DFT results

According to PBEsol, PdTl2Cl6 (Fm-3m) has an average volume per atom of 25.0 Å3/atom.
According to r²SCAN, Ti5Ni3 (Im-3m) has a lattice parameter along the a axis of 6.074 angstrom, a D_calc of 6.158 g/cm3, an average nearest-neighbour interatomic distance of 2.630 angstrom and a mean bond length at the Ni site for 8-fold coordination of 2.630 angstrom.
According to HSE06+D3, a two-dimensional crystal of WMoS2Se2 (C2/m) (3 ML) (remark: doubtful) has a conduction band minimum below the vacuum level of 3.47 eV.
According to PET-OMat-S+D3(BJ) (machine-learned potential), the (010) surface of AgGaTe2 (P21/c) (8.2 Å film) has a surface energy of 0.37 J/m2.